Computed values

1. Ag2AlBO4 (No. 82): r2SCAN vib. free energy (50 K) 79 meV atom⁻¹, vib. free energy (100 K) 76 meV atom⁻¹, vib. free energy (200 K) 64 meV atom⁻¹, vib. free energy (298 K) 46 meV atom⁻¹, vib. free energy (600 K) -43 meV atom⁻¹, vib. free energy (1000 K) -215 meV atom⁻¹
2. inverse spinel MgGa2O4 (No. 74): r2SCAN vib. free energy (50 K) 75 meV atom⁻¹, vib. free energy (100 K) 74 meV atom⁻¹, vib. free energy (200 K) 68 meV atom⁻¹, vib. free energy (298 K) 56 meV atom⁻¹, vib. free energy (600 K) -17 meV atom⁻¹, vib. free energy (1000 K) -167 meV atom⁻¹
3. Ca3Te2Se (No. 71): r²SCAN+rVV10 vib. free energy (50 K) 24 meV atom⁻¹, vib. free energy (100 K) 19 meV atom⁻¹, vib. free energy (200 K) -4 meV atom⁻¹, vib. free energy (298 K) -38 meV atom⁻¹, vib. free energy (600 K) -188 meV atom⁻¹, vib. free energy (1000 K) -447 meV atom⁻¹
4. CuPt-ordered In0.5Ga0.5P: r2SCAN vib. free energy (50 K) 41 meV atom⁻¹, vib. free energy (100 K) 38 meV atom⁻¹, vib. free energy (200 K) 22 meV atom⁻¹, vib. free energy (298 K) -3 meV atom⁻¹, vib. free energy (600 K) -122 meV atom⁻¹, vib. free energy (1000 K) -338 meV atom⁻¹
5. alpha-La2S3: r²SCAN+rVV10 vib. free energy (50 K) 32 meV atom⁻¹, vib. free energy (100 K) 28 meV atom⁻¹, vib. free energy (200 K) 10 meV atom⁻¹, vib. free energy (298 K) -19 meV atom⁻¹, vib. free energy (600 K) -150 meV atom⁻¹, vib. free energy (1000 K) -383 meV atom⁻¹
6. LaIrP (No. 109): r2SCAN vib. free energy (50 K) 27 meV atom⁻¹, vib. free energy (100 K) 22 meV atom⁻¹, vib. free energy (200 K) -1 meV atom⁻¹, vib. free energy (298 K) -35 meV atom⁻¹, vib. free energy (600 K) -183 meV atom⁻¹, vib. free energy (1000 K) -438 meV atom⁻¹
7. ScNiGe (Pnma): r2SCAN vib. free energy (50 K) 34 meV atom⁻¹, vib. free energy (100 K) 31 meV atom⁻¹, vib. free energy (200 K) 16 meV atom⁻¹, vib. free energy (298 K) -11 meV atom⁻¹, vib. free energy (600 K) -135 meV atom⁻¹, vib. free energy (1000 K) -358 meV atom⁻¹
8. Ag2TeCl6 (No. 148): r²SCAN+rVV10 vib. free energy (50 K) 22 meV atom⁻¹, vib. free energy (100 K) 14 meV atom⁻¹, vib. free energy (200 K) -14 meV atom⁻¹, vib. free energy (298 K) -54 meV atom⁻¹, vib. free energy (600 K) -220 meV atom⁻¹, vib. free energy (1000 K) -499 meV atom⁻¹